Simulation summary

With transition-state theory on r2SCAN+rVV10, we obtain for CF3COOH adsorbed on a-SiO₂ with an OH site density of 4.1 sites/nm² (at a gas pressure of 10 Pa, in a 1.45 nm² simulation cell) (remark: not checked against measurements; one patch of a glass that a learned potential made; the slab has a lower form) a log₁₀ of the equilibrium fractional surface coverage of the undissociated molecule at 250 °C, reactions excluded of -4.5.